Computed values

GaAs [F4̄3m, no. 216], C on Ga's site at the Ga core of the 90° Shockley partial, Burgers vector 1/6⟨112⟩, line along ⟨110⟩, glide plane (111), core structure: glide set, with the double-period reconstruction, one defect per 16.0 Å of line by r2SCAN meta-GGA (remark: this method missed its lab check in Si; includes the potential of a charged line, which depends on the cell) => binding energy to the dislocation (positive if they attract, Fermi level 0.21 eV above the valence band) 1.23 eV, binding energy to the dislocation (positive if they attract, Fermi level 0.82 eV above the valence band) 1.23 eV
cubic diamond (C), hydrogen interstitial defect, charge -1, atom: C with 1 H at 1.16 Å and 3 C at 1.47 Å, 1.2 Å from the defect by HSE06 ΔSCF on r²SCAN geometries (remark: such values missed their lab check; it made C-H's shift too negative) => core-level C 1s binding-energy shift (relative to the perfect crystal) -4.15 eV